First-principles data

According to r²SCAN+rVV10, a film of Rb₂PtC₂(101̄0) (P3̄m1) on MgS(100) (Fm3̄m), lattice match 2 has a separation work of 0.189 J/m2, a minimum interfacial distance of 3.44 Å and an interface dipole (ID) of -0.548 eV.
At the r²SCAN+rVV10 level, a film of ZrTe₂(0001) (P3̄m1) on HfSe₂(0001) (P3̄m1) (remark: this method failed a lab check: work of separation) shows a separation work of 0.265 J/m2.
At the r²SCAN+rVV10 level, a film of Al(111) (Fm3̄m) on HfIr₃(111) (Pm3̄m) shows a separation work of 4.99 J/m2, a minimum interfacial distance of 2.51 Å and a work function difference (film minus the substrate) of -0.881 eV.
According to r²SCAN+rVV10, a film of TaO₂(110) (P4₂/mnm) on VTc(111) (Pm3̄m) has a separation work of 2.77 J/m2, a minimum interfacial distance of 1.97 Å and a work function difference (film minus the substrate) of 0.253 eV.